{"compound": "MnMgGe", "system": "slab model of the (001) surface, about 13 Å thick, with Cd for the outermost Mg", "method": "DFT-LDA", "net spin moment [Bohr magnetons per atom]": 0.6}
{"compound": "NiCoFe", "system": "slab model of the (001) surface, about 12 Å thick (on the ordered crystal's own axes), with Pd for the outermost Fe", "method": "revPBE", "net spin moment [Bohr magnetons per atom]": 1.3}
{"compound": "CsCl-type MnNi", "method": "r2SCAN meta-GGA", "net spin moment [Bohr magnetons per atom]": 2.4}
{"compound": "MnZnS2", "system": "(110) film, about 7 Å thick ({100} on the underlying cubic axes), with Mg for the outermost Mn", "method": "r2SCAN meta-GGA", "net spin moment [Bohr magnetons per atom]": 0.4}
{"compound": "rutile CrO2", "space_group": "P42/mnm", "system": "(100) surface, 8.9 Å film", "method": "vdW-DF-cx", "net spin moment [Bohr magnetons per atom]": 0.7}
{"compound": "Ru2CaSrO6", "space_group": "I-42m", "method": "rVV10", "net spin moment [Bohr magnetons per atom]": 0.4}
{"compound": "CuNiCo2", "space_group": "I4/mmm", "method": "DFT (PBE)", "net spin moment [Bohr magnetons per atom]": 1.0}
{"compound": "MnPSeS2", "system": "freestanding sheet", "method": "HSE06 hybrid DFT", "remark": "not the ground state", "net spin moment [Bohr magnetons per atom]": 1.0}
{"compound": "NiPtFe2", "space_group": "Pmmm", "system": "(110) facet, 8.5 Å film", "method": "WC", "net spin moment [Bohr magnetons per atom]": 1.7}
{"compound": "Co", "space_group": "Fd-3m", "system": "(001) facet, 6.0 Å film", "method": "DFT (PBE)", "net spin moment [Bohr magnetons per atom]": 1.8}
{"compound": "ordered MnSi0.5Ge0.5", "space_group": "P2_1", "system": "(100) facet, 4.6 Å film", "method": "DFT (PBEsol)", "net spin moment [Bohr magnetons per atom]": 1.1}
{"compound": "NiCoFe2B2", "space_group": "Fmm2", "system": "(110) facet, 3.6 Å film", "method": "DFT (PBE)", "net spin moment [Bohr magnetons per atom]": 1.0}